First-principles data

TiCoAl4 in Amm2; v2-sregTM; mean density of states in a window of roughly ±0.4 eV centred on EF: 0.558 states/eV per atom